Computed values

RPBE predicts that the Σ25 (710)[001] symmetric tilt grain boundary in rock-salt TiN (remark: not checked against measurements) has a work of separation of 0.84 J/m^2. DFT (r2SCAN) predicts that the IrAl(110)/O/IrAl(110) sandwich (CsCl-type IrAl, 3.2 O atoms per nm²) (listed from the bottom up, close-packed rows parallel) (remark: this method missed its lab check; an idealized interface; the parted faces rebuild) has a work of separation W_sep at the weakest plane of 3.75 J/m^2. DFT (r2SCAN) gives the (413) twin boundary in C11b MoSi2 (remark: not checked against measurements) a work of separation of 3.00 J/m^2. RPBE predicts that the Σ43 (761)[-111] symmetric tilt grain boundary in fcc Al (remark: not checked against measurements; the work of separation may be too high) has a work of separation of 1.46 J/m^2. DFT (r2SCAN) predicts that the Σ11(332)[11̄0] symmetric tilt boundary in an fcc Rh bicrystal (remark: not checked against measurements) has a work of separation of 3.72 J/m^2. DFT (PBEsol) gives the Σ11 (113)[1-10] symmetric tilt grain boundary in rock-salt TiC (remark: not checked against measurements) a work of separation of 5.11 J/m^2. DFT (PBEsol) predicts that the Σ5 (110)/(7-10)[001] asymmetric tilt grain boundary in bcc W (remark: not checked against measurements) has a work of separation of 5.12 J/m^2. DFT (r2SCAN) gives the interface between two C40 TaSi₂(0001) slabs with 6.7 interfacial F atoms per nm² (listed from the bottom up, close-packed rows parallel) (remark: this method missed its lab check; an idealized interface; the parted faces rebuild) a work of separation W_sep at the weakest plane of 1.32 J/m^2. RPBE predicts that the Σ75 (7-51)[11-2] symmetric tilt grain boundary in CsCl-type RuAl (remark: not checked against measurements; may depend on the cell's size) has a work of separation of 3.00 J/m^2. hybrid DFT (HSE06) predicts that the Σ59 (553)[1-10] symmetric tilt grain boundary in diamond-cubic Si (remark: not checked against measurements; may depend on the cell's size) has a work of separation of 2.96 J/m^2. DFT (r2SCAN) gives the Σ9 (114)[1-10] symmetric tilt grain boundary in diamond-cubic Ge (remark: not checked against measurements; a lower structure may exist; may depend on the cell's size; the boundary is a wide layer) a work of separation of 2.03 J/m^2. DFT (r2SCAN) gives an interlayer of hydrogen (8.1 atoms/nm²) sandwiched between two (111) surfaces of L1_2-ordered Al₃Sc (listed from the bottom up, close-packed rows parallel, the two leads aligned) (remark: this method missed its lab check; an idealized interface; a lower structure may exist) a work of separation W_sep at the weakest plane of 1.48 J/m^2. DFT (PBEsol) gives the Σ3 (111)[1-10] symmetric tilt grain boundary in rock-salt MgO (remark: not checked against measurements) a work of separation of 4.09 J/m^2. RPBE predicts that the Al-terminated θ-CuAl2(110) / 11.5 N atoms per nm² / Al2-terminated θ-CuAl2(110) junction (listed from the bottom up, close-packed rows parallel) (remark: the same calculation in r2SCAN missed its lab check; an idealized interface; the parted faces rebuild) has a work of separation W_sep at the weakest plane of 0.86 J/m^2. DFT (PBEsol) gives the N-decorated interface (8.2 N/nm²) between two Si-terminated fluorite CoSi₂(111) crystals (listed from the bottom up, close-packed rows parallel, the two leads twinned) (remark: the same calculation in r2SCAN missed its lab check; an idealized interface; a lower structure may exist) a work of separation W_sep at the weakest plane of 2.24 J/m^2. DFT (r2SCAN) predicts that the Σ17 (334)[1-10] symmetric tilt grain boundary in bcc Nb (remark: not checked against measurements) has a work of separation of 3.94 J/m^2. DFT (r2SCAN) predicts that the Σ39 (111) twist grain boundary in fcc Cu (remark: not checked against measurements) has a work of separation of 2.74 J/m^2. DFT (r2SCAN) gives the bcc Mo(110) / 7.5 F atoms per nm² / CsCl-type NiAl(110) junction (listed from the bottom up, matched at 9:6 surface cells, strained by up to 2.5%, each crystal's close-packed rows turned from the last one's by 16°) (remark: this method missed its lab check; an idealized interface; the parted faces rebuild; a lower structure may exist) a work of separation W_sep at the weakest plane of 1.73 J/m^2. DFT (r2SCAN) gives the Σ11 [11̄0] asymmetric tilt boundary with (441)/(2̄2̄5) boundary planes in FCC Ir (remark: not checked against measurements) a work of separation of 4.66 J/m^2. DFT (PBEsol) gives the Ru₂Al₃(110)/O/Ru₂Al₃(110) sandwich (Os₂Al₃-type Ru₂Al₃, 8 O atoms per nm²) (listed from the bottom up, close-packed rows parallel) (remark: the same calculation in r2SCAN missed its lab check; an idealized interface; a lower structure may exist) a work of separation W_sep at the weakest plane of 2.71 J/m^2. RPBE predicts that the (325̄3) twin boundary in TaN of WC structure type (remark: not checked against measurements; a lower structure may exist) has a work of separation of 3.05 J/m^2. DFT (r2SCAN) gives the Σ27 (552)[1-10] symmetric tilt grain boundary in CsCl-type NiAl (remark: not checked against measurements; the cut leaves faces that lie above the crystal's plain ones) a work of separation of 2.92 J/m^2. RPBE predicts that the Σ27 (115)[1-10] symmetric tilt grain boundary in CsCl-type RhAl (remark: not checked against measurements) has a work of separation of 2.97 J/m^2. DFT (r2SCAN) gives [11̄00](224̄5) STGB of hcp Ru (remark: not checked against measurements) a work of separation of 4.97 J/m^2.